DFT results

Calculations on the (201) surface of LiTi₄N₅ (lithium titanium nitride) in #12 with r2SCAN meta-GGA yield a surface energy of 1.39 J/m².
With r2SCAN meta-GGA, we obtain for the (11-21) surface of NbSn2 in P6222 a work function of 4.22 eV.
With r2SCAN meta-GGA, we obtain for AgTaS₃ (silver tantalum sulfide) in #63 a shear modulus of 39 GPa and a Young's modulus of 102 GPa.
Calculations on ordered Cd₀.₂Zn₀.₈S in #160 with r2SCAN meta-GGA yield a density of 4.30 g/cm³, an energy above competing phases of 21 meV/atom and a cohesive energy of 3.08 eV/atom.
Calculations on the (130) surface of CsAlSe₂ (cesium aluminum selenide) in #15 with r²SCAN+rVV10 yield a surface energy of 0.26 J/m².
With the study of a defect (r²SCAN, against HSE06's band edges), we obtain for N at an interstitial site (Nᵢ) in AlAg₂BS₄ in #82 a defect's formation energy in mid-gap, under the growth that favours it of 3.56 eV and an interstitial's formation energy in mid-gap, from its element of 1.82 eV.
Calculations on Ca7Sc16VSe32 in C2/m with HSEsol yield a formation energy of -2.00 eV per atom.
Calculations on Rb₂B₂Se₇ in #15 with r2SCAN meta-GGA yield a magnetic moment of 0.00 μB per atom.
Calculations on BaV4O9 in P2/c with HSE06 hybrid DFT (remark: the magnetic order is undecided) yield a largest atomic moment of 0.76 μB and a magnetisation of 0.00 T.
Calculations on Ba₂Ta₂O₇ (barium tantalum oxide) in #63 with r²SCAN (on a learned potential's structures, which DFT didn't relax again where its forces were small, with any size correction from that potential's own relaxations) yield a migration barrier for interstitial Cu along the easiest path of 0.184 eV.
Calculations on ordered MgSn₀.₅Ge₀.₅P₂ in #82 with G0W0 with the Wannier-Mott model (from r²SCAN) (remark: with the binding by the Wannier-Mott model) yield a calculated optical gap by G0W0 and the Bethe-Salpeter equation of 2.42 eV and an energy of the lowest direct exciton by G0W0 and the Bethe-Salpeter equation of 2.42 eV.
Calculations on NiGe53 in F-43m with r2SCAN meta-GGA yield a volume of 22.7 Å³ per atom.